Crystal  Space group  System  Theory  Volume [Å³ per atom]
Cs2Na2PBr  P4mm  -  PET-MAD-S 1.6 (machine-learned potential)  35.1
SnSi3O8  C2  -  DFT (PBEsol)  15.6
CoLi2Cl4  Cmmm  biaxial ε∥ = -4.5%, (001) plane  DFT (PBE)  18.1
Zr2Sn2S7Se  P3m1  -  PET-OMat-S+D3(BJ) (machine-learned potential)  22.7